Computed values

| Crystal | Symmetry | System | Method | Result |
|---|---|---|---|---|
| Cs2NaYBr6 | No. 166 | - | r²SCAN+U ΔSCF, scaled to measurement | estimated lowest 4f→5d absorption energy of Ce³⁺ 3.32 eV |
| EuAl4 | No. 139 | - | r2SCAN meta-GGA | shear modulus 33 GPa; Young's modulus of elasticity 83 GPa |
| ScMgNi4 | No. 216 | - | r2SCAN meta-GGA | atomic volume 13.0 Å³/atom |
| Y7As3Se6 | No. 12 | - | r²SCAN+rVV10 | crystal density 5.04 g/cm^3; decomposition energy (negative if stable) 42 meV atom⁻¹; energy of cohesion 5.50 eV atom⁻¹ |
| Sr2Ca4Bi2MgSiO6 | No. 63 | - | r2SCAN meta-GGA | magnetic moment 0.00 Bohr magnetons per atom |
| RbSc4Zr3N8 | R-3m | (10-1-3) surface | r2SCAN meta-GGA | surface energy σ 3.37 J/m² |
| La4Bi3Te | Cmmm | - | r²SCAN+rVV10 | atomic volume 35.7 Å³/atom |
| NiW4S8 | P-3m1 | - | r2SCAN meta-GGA | formation energy E_f of the most favorable swap defect between two different elements 6.03 eV |
| sodium metathioborate (NaBS2) | No. 122 | - | r2SCAN meta-GGA | calculated Eg 3.42 eV |
| ordered Mg0.5Hg0.5Se | No. 166 | - | r2SCAN meta-GGA | formation enthalpy -0.78 eV atom⁻¹ |
| ilmenite-type magnesium metastannate | No. 148 | - | r²SCAN+rVV10 | crystal density 5.68 g/cm^3; decomposition energy (negative if stable) 5 meV atom⁻¹; energy of cohesion 5.12 eV atom⁻¹ |
| Cs15LiPd8I16Cl32 | No. 8 | (011) face | r2SCAN meta-GGA | surface energy σ 0.12 J/m² |